Calculated properties

| Crystal | Symmetry | System | Theory | Work function [eV] |
|---|---|---|---|---|
| Ir5Pt | Cmmm | (010) slab, 5.8 Å film | r²SCAN | 5.6 |
| Ga3Rh4Sc | R-3m | (10-10) slab, 3.7 Å film | HSEsol | 4.4 |
| IrLi2Si3 | P63/mmc | (10-10) slab, 12.9 Å film | vdW-DF2 | 4.0 |
| C3Nb2Zr | Immm | (010) slab, 9.0 Å film | HSE12s+SOC | 3.4 |